At the r2SCAN level, a Zn atom (bonded to 4 O at 1.88 to 2.07 Å) in InGaZnO4 (amorphous, low density, 5.53 g/cm³) (defect-free, quenched sample 4) (remark: such values missed their lab check; a learned potential made the glass) shows a ⁶⁷Zn quadrupole coupling C_Q (eQV_zz/h) of 28.2 MHz and an electric field gradient asymmetry parameter of 0.64.